First-principles data

SrCr2P2 (I4/mmm)
functional: r2SCAN
rms displacement along one axis at 298 K (Sr): 0.097 Å
rms displacement along one axis at 298 K (Cr): 0.084 Å
rms displacement along one axis at 298 K (P): 0.088 Å

InAl3Te4 (P63mc), electrons
functional: HSE06 + spin-orbit coupling
Seebeck coefficient at 600 K (doping 1e+18 per cm³): -625 μV/K
Seebeck coefficient at 600 K (doping 1e+19 per cm³): -428 μV/K
Seebeck coefficient at 600 K (doping 1e+20 per cm³): -239 μV/K
Seebeck coefficient at 600 K (doping 1e+21 per cm³): -91 μV/K